Computed values

ωB97M-V//r2SCAN+rVV10 gives the ligand transfer Cl* + Zn(CH3)2 → CH3* + ZnCl(CH3), which hands CH3 to a top Hf atom (originally bonded to 4 O and 3 Cl) on chlorinated m-HfO2(-111), Cl areal density 9.2 × 10¹⁴ cm⁻² (cell area 1.31 nm²) (remark: r2SCAN+rVV10 missed its lab check on barriers; includes the strain of a crowded layer) an activation barrier (from the adsorbed state) of 0.98 eV and a transition-state energy (relative to the separated reactants) of 0.56 eV. r²SCAN gives an O atom (bonded to 3 In; 3.32 Å from the defect) at an O vacancy with one H 2.3 Å away (charge -1; as H on metal; the missing O was bonded to 1 In and 3 Zn; the metals nearest to the vacant site are In at 1.9 Å, Zn at 2.0 Å, Zn at 2.2 Å, Zn at 2.2 Å and In at 3.0 Å) in a-In-Zn-O (cation ratio In:Zn = 1:1) (remark: not checked against measurements; a learned potential made the glass; it may ionize in a larger cell; metals trap two of the electrons, and in HSE06 such forms are almost never as stable as charge +1; without the cell's charged background, about 0.2 eV higher per unit of positive charge; with the core hole its sign may differ) an initial-state O 1s binding-energy shift (relative to its element's mean in the defect-free film) of -0.62 eV and an initial-state O 1s binding-energy shift (relative to the same atom without the defect) of -0.17 eV. r²SCAN gives Ca on La's site next to interstitial H in rhombohedral LaAlO3 in R-3c (charge 0, C1 symmetry, local vibrational mode: the highest of 3, mainly a stretch of O-H) (remark: rough, as the stretch pulls hard on its neighbours) an isotope shift of the harmonic wavenumber (D in place of the defect's H) of -870.9 cm-1, a harmonic H/D wavenumber ratio (D in place of the defect's H) of 1.372 and an isotope shift of the harmonic wavenumber (¹⁸O in place of ¹⁶O at an O 0.99 Å from the defect's H) of -10.8 cm-1. PBEsol on HSE06 geometries predicts that a substitutional Mn impurity at the Zr site in m-ZrO2 (charge +2, spin 1/2, about C1 symmetry, nucleus: Mn with 6 O at 1.84 to 2.00 Å, part of the defect and with the most spin) (remark: transition-metal guests' couplings missed their lab check; the ground state is unsure; may be spin-contaminated; the orbital term is left out, and may be large) has an isotropic ⁵⁵Mn hyperfine coupling a of -300 MHz and an axial ⁵⁵Mn hyperfine coupling b (A∥ = a + 2b) of 32.7 MHz. binary-encounter-Bethe (BEB) theory on G0W0 levels//ωB97X-D3(BJ) gives gaseous CaH (name: calcium monohydride) (remark: this method missed its lab check) a peak total electron-impact ionization cross section of 6.70 Å². r²SCAN gives P on Se's site next to a vacancy of W in 2H-WSe2 in P63/mmc (2H polytype, at the measured lattice, charge -1, Cs symmetry, atom: the defect's P, with 1 Se and 2 W as neighbours) (remark: the ground state's spin is unsure) an on-site force constant (stiffest axis, with all other atoms held) of 15.8 eV/Å², an on-site force constant (middle axis, with all other atoms held) of 10.8 eV/Å² and an on-site force constant (softest axis, with all other atoms held) of 3.69 eV/Å². HSE06 ΔSCF on r2SCAN geometries gives an O atom (neighbours Ga at 2.08 Å (which has 4 O), In at 2.09 Å (5 O), In at 2.19 Å (6 O), In at 2.31 Å (6 O); 2.68 Å from the defect) at an O vacancy holding one H (charge +1; as H on metal; the missing O was bonded to 2 In and 1 Ga; nearest metals Ga at 1.8 Å, In at 2.1 Å, In at 2.6 Å, In at 3.2 Å and In at 3.7 Å) in amorphous In-Ga-Zn oxide (In:Ga:Zn = 3:1:1) (remark: not checked against measurements; a learned potential made the glass; without the cell's charged background, about 0.2 eV higher per unit of positive charge) a core-level O 1s binding-energy shift (relative to its element's mean in the defect-free film) of 0.25 eV. r²SCAN gives La on Si's site in MoSi2 in I4/mmm (rich limits set by the pure elements or spontaneous vacancies, ignoring other compounds) (remark: not checked against measurements; may not be converged with the cell's size) a solution energy (Mo-rich, La from bulk La) of 4.18 eV and a solution energy (Si-rich, La from bulk La) of 4.89 eV. r²SCAN gives an O vacancy holding one H (charge -1; with two electrons trapped on metals) in amorphous phase of InGaZnO4 (3 K/ps quench) (remark: not checked against measurements; a learned potential made the glass; without the cell's charged background, about 0.2 eV higher per unit of positive charge; with the core hole its sign may differ; some sites may ionize in a larger cell; some sites include a lasting rearrangement of the glass; most sites are probably less stable than at charge +1) an initial-state O 1s binding-energy shift (averaged over the O within 4 Å of the defect, relative to the same atoms without it, mean over 29 sites) of -0.10 eV, an initial-state O 1s binding-energy shift (averaged over the O within 4 Å of the defect, relative to the same atoms without it, lowest of 29 sites) of -0.21 eV and an initial-state O 1s binding-energy shift (averaged over the O within 4 Å of the defect, relative to the same atoms without it, highest of 29 sites) of 0.09 eV. B3LYP-D4/C-PCM with no outer waters gives aqueous [Ge(C9H6NO)(OH)4]⁻ (octahedral, singlet, ligand bound by 1 phenolic O and 1 ring N; ligand, in any protonation state: 8-hydroxyquinolinate) a highest harmonic wavenumber of 3819 cm-1. binary-encounter-Bethe (BEB) theory on G0W0 levels//ωB97X-D3(BJ) predicts that gaseous WMe (name: methyltungsten) (remark: not checked against measurements) has an electron-impact ionization rate coefficient (Maxwellian electrons, kT = 2 eV) of 1.3e-15 m³/s, an electron-impact ionization rate coefficient (Maxwellian electrons, kT = 3 eV) of 6.9e-15 m³/s, an electron-impact ionization rate coefficient (Maxwellian electrons, kT = 5 eV) of 3e-14 m³/s and an electron-impact ionization rate coefficient (Maxwellian electrons, kT = 10 eV) of 1.1e-13 m³/s. r²SCAN gives hexagonal CdS in P6_3mc, hexagonal (wurtzite-type, stretched along [0001] with transverse and shear stresses relaxed to zero) a distance between the Cd-S neighbours that the load stretches most (at 0% tensile strain) of 2.549 Å, a distance between the Cd-S neighbours that the load stretches most (at 1% tensile strain) of 2.554 Å, a distance between the Cd-S neighbours that the load stretches most (at 2.5% tensile strain) of 2.563 Å, a distance between the Cd-S neighbours that the load stretches most (at 5% tensile strain) of 2.584 Å, a distance between the Cd-S neighbours that the load stretches most (at 7.5% tensile strain) of 2.611 Å and a distance between the Cd-S neighbours that the load stretches most (at 10% tensile strain) of 2.646 Å. DD-PBE0 on HSE06 geometries predicts that a substitutional vanadium impurity at the In site in bixbyite In2O3 in Ia-3, cubic (charge 0, spin 1, on the In site with 6 O at a mean 2.19 Å, about C2 symmetry, nucleus: In with 6 O at 2.14 to 2.23 Å, 3.33 Å from the atom with the most spin, mean of 2 alike) (remark: the sign means little, as η is near 1) has a quadrupole coupling eQVzz/h of ¹¹⁵In of 95.9 MHz. harmonic transition-state theory on RPBE//rev-vdW-DF2 gives the dissociation of adsorbed MoO2Br2 into adsorbed MoOBr2 and O on B-precovered Mo(321) (16.2 B atoms per nm²) (A = 1.11 nm²) (remark: the barrier may be too high, as the path starts above the reactants' lowest state; the surface itself rearranges; the layer rearranges into a higher form than its reference, and a lower one may exist; the search may have missed a lower arrangement of the layer; a lower path, on which other bonds change too, may exist; may be too fast, as any rise to the separated fragments isn't counted; further bonds break past the saddle) a log10 of the reaction probability per collision from the gas (300 °C) of -1.4. PBEsol on r2SCAN geometries gives a substitutional Fe impurity at the Ta site in tetragonal TiTaN2 in I4_1/amd, tetragonal (alloy with an ordered atomic arrangement) (remark: not checked against measurements) a solution energy (against bulk Fe and bulk Ta) of 2.38 eV. HSE06 predicts that a defect pair of an interstitial N atom and a substitutional Bi dopant in diamond cubic Si (μ_tot(q = +1) = 1 μB, μ_tot(q = 0) = 0 μB) has a transition level above valence band (+1/0) of 0.34 eV and a transition level below conduction band (+1/0) of 0.80 eV. RPBE//r2SCAN+rVV10 gives reconstructed hydroxylated tetragonal SrTiO3(001) with SrO termination, μ2-OH bridging two Sr plus lattice OH, after substitution of 0.8 OH/nm² by F (cell area 1.21 nm²) a shift of the vacuum level from the unmodified surface (against the potential deep in the slab) of 0.26 eV. PBEsol predicts that the band of the symmetric N-H stretch of hydrogen-bonded NH2 bonded to Al (one mode per cell) at the reacting site before the step N-H* + N-Hf(NH2)3* → (N)2Hf(NH2)2* + NH3 (earlier: HfCl4 binds at N-H and loses Cl as HCl, then NH3 replaces the grafted group's Cl with NH2, releasing HCl (three times)) on NH2/H-terminated AlN(10-10) (one NH2 on each surface Al, one H on each surface N) (simulation cell of 0.9 nm²) (remark: another conformer than in r2SCAN+rVV10) has a harmonic wavenumber of 3229 cm-1. r2SCAN+rVV10 gives the reaction BH3(g) → BH2* + H* (dissociative adsorption; BH2 goes to the Ge atom and H to the Sn atom) at neighbouring atoms of two dimers in one row (bare Ge and bare Sn) on bare germanium (001) wafer surface, 2×1 reconstructed (surface supercell of 2.56 nm²) (remark: not checked against measurements) a reaction energy (from the separated reactants to the product) of -0.88 eV. HSE06 ΔSCF on r2SCAN geometries predicts that a Ga atom (with a share of the trapped electrons; neighbours O at 1.85, 1.86 and 1.90 Å; nearest metal Ga at 2.39 Å; 3.2 Å from the defect) at interstitial H (charge -1; as a hydroxyl; nearest metals Ga at 2.5 Å, Ga at 2.5 Å, Ga at 2.5 Å, Zn at 2.6 Å and Ga at 3.2 Å) in a-Ga-Zn-O (cation ratio Ga:Zn = 5:1) (remark: not checked against measurements; a learned potential made the glass; metals trap two of the electrons; without the cell's charged background, about 0.2 eV higher per unit of positive charge) has a core-level Ga 2p binding-energy shift (relative to its element's mean in the defect-free film) of -0.82 eV. r2SCAN+rVV10 predicts that a free-standing (101) film of 6 cation layers cut from rutile (P42/mnm) GeO2 (2×1 cell, with 2 × (O replaced by NH) on each face per 46 Å² cell) (remark: not checked against measurements) has a surface energy (mean of both faces, relative to the crystal and free NH3 and H2O at 0 K) of 1.92 J/m2, an energy relative to the bulk rutile (P42/mnm) phase and free NH3 and H2O at 0 K of 462.1 meV per cation and an energy change from the bare film (per O replaced by NH, taking up NH3 and giving off H2O, negative if favorable) of -0.212 eV. PBEsol on r2SCAN+rVV10 geometries predicts that a short-circuited TiN(111)/HfO2(001)/TiN(111) capacitor with a polar Pca2_1 film and Ti-terminated electrodes (8 cation planes thick, rock-salt TiN strained to fit the film, abrupt single-domain model, polarization counted from cubic fluorite, with 1/2 O added for each outermost cation at its top interface, polarized toward the top interface) (remark: not checked against measurements; includes any change in the interface's reconstruction) has an energy change from the stoichiometric interface (relative to O2 at 0 K, uncorrected) of -5.42 eV per O added. LAK on r2SCAN geometries predicts that an In atom (bonded to 5 O at 2.08 to 2.13 Å) in a-In-Ga-O (cation ratio In:Ga = 1:5) (pristine, quenched model 7) (remark: such values missed their lab check, which had only other elements; a learned potential made the glass) has a quadrupole coupling C_Q of ¹¹⁵In of 158 MHz. RPBE gives Ru substituting for W at the (211) twin boundary in C11b WSi2 (one solute atom per 0.85 nm²) (remark: not checked against measurements) a segregation energy from a substitutional site in bulk WSi2 (negative if bound) (most stable site) of -0.70 eV.